Computed values

HSE06 run on LuYLa2O6 (space group P2_1/c), neutral lanthanum-on-yttrium antisite, 40-atom cell finished: calculated widest gap near the Fermi level = 6.142 eV, calculated gap between filled and empty levels = 6.142 eV
HISS run on FeTlNa2O4 (space group P2/m) finished: calculated widest gap near the Fermi level = 3.473 eV, calculated gap between filled and empty levels = 3.473 eV, largest spin moment on one atom = 4.260 μB
HSE06 run on indium orthoniobate (space group P2/c), strontium on the niobium site, 1 in 4 finished: calculated widest gap near the Fermi level = 2.174 eV, calculated gap between filled and empty levels = 1.833 eV, net spin moment of the cell = 3 μB, largest spin moment on one atom = 0.625 μB
BEEF-vdW run on Sb6STe8 (space group Cm), neutral vacant tellurium site (site 1 of 5), 30-atom cell finished: calculated widest gap near the Fermi level = 0.388 eV, calculated gap between filled and empty levels = 0.388 eV
HSEsol run on chalcopyrite CdGeAs2 (space group I-42d), Zn substituting for Cd, 1 in 10 finished: calculated widest gap near the Fermi level = 0.401 eV, calculated gap between filled and empty levels = 0.401 eV [expt.: undoped CdGeAs2 (chalcopyrite, I-42d): band gap 0.53 eV (298 K)]
HSE12s run on Pb7Se4Te3 (space group Immm) finished: calculated widest gap near the Fermi level = 0.811 eV, calculated gap between filled and empty levels = 0.811 eV
mBEEF run on CaSb2S4 (space group P1) finished: calculated widest gap near the Fermi level = 2.076 eV, calculated gap between filled and empty levels = 2.076 eV
optPBE-vdW run on ordered inverse spinel dizinc titanate finished: calculated widest gap near the Fermi level = 2.373 eV, calculated gap between filled and empty levels = 2.373 eV [expt.: Zn2TiO4 (cubic inverse spinel, Fd-3m): optical gap 3.44 eV (direct Tauc plot, phase assigned within multiphase powder, diffuse reflectance Tauc plot)]
HSE06 run on disodium calcium diphosphate (space group P-1), antimony on the phosphorus site (site 2 of 2), 1 in 8 finished: calculated widest gap near the Fermi level = 5.568 eV, calculated gap between filled and empty levels = 5.568 eV
CAM-B3LYP run on VCoSi (space group R-3m) finished: calculated widest gap near the Fermi level = 2.855 eV, calculated gap between filled and empty levels = 2.855 eV
r2SCAN run on ZrSrGe2O7 (space group C2), nitrogen on the oxygen site (site 3 of 4), 1 in 21 (remark: doubtful) finished: calculated widest gap near the Fermi level = 2.256 eV
HISS run on CuV2F12, O substituting for F (site 6 of 6) in a sheet, 2.08% O finished: calculated widest gap near the Fermi level = 2.902 eV, calculated gap between filled and empty levels = 2.902 eV, net spin moment of the cell = 5 μB, largest spin moment on one atom = 1.190 μB
HSE06 run on Zn5Mg2Te7 (space group Imm2) finished: calculated widest gap near the Fermi level = 2.449 eV, calculated gap between filled and empty levels = 2.449 eV
PBEsol run on HgCd2MgS4 (space group Pm), bismuth on the magnesium site, 1 in 4 finished: calculated widest gap near the Fermi level = 1.205 eV, calculated gap between filled and empty levels = 0.000 eV
DD-PBE0 run on HfZr2TiO8 (space group C2/m), H substituting for O (next to 1 Hf and 2 Zr), 1 in 24 finished: calculated widest gap near the Fermi level = 2.724 eV, calculated gap between filled and empty levels = 1.737 eV, net spin moment of the cell = 1 μB, largest spin moment on one atom = 0.753 μB
DSH run on Al2ScYN4 (space group C2/m) finished: calculated widest gap near the Fermi level = 2.254 eV, calculated gap between filled and empty levels = 2.254 eV